Calculated properties

r2SCAN+D3(BJ) gives a tungsten substitutional on copper (W(Cu)) in chalcopyrite-type CuPN2 (substituted fraction x = 1/8) (remark: doubtful) a net spin moment of the cell of 0.121 μB and a largest spin moment on one atom of 0.024 μB.
DFT-LDA predicts that orthorhombic In6AgZnAu4Y4Ca2 (space group Imm2, #44) has a density of states within about 0.4 eV of the Fermi level of 0.402 states/eV per atom.
r2SCAN meta-GGA gives a neutral Sb-on-N antisite in Ga4NP2Sb (space group P3m1) (32-atom cell, from the pure elements) (remark: doubtful) a formation energy of -1.0 eV.
r2SCAN meta-GGA predicts that neutral indium on the phosphorus site (In(P)) in tetragonal In4PAs2Sb (space group P-42m, #111) (32-atom host supercell, chemical potentials taken from the elemental phases) has a formation energy of 2.0 eV.